Computed values

Within SCAN, CaZn2P2 in P-3m1 (+2% biaxial strain in the (0001) plane) is found to have a mh* (harmonic average over directions) of 0.292 m_0, a strain energy of 7.982 meV/atom and an avg. in-plane stress (+ = tension) of 3.379 GPa.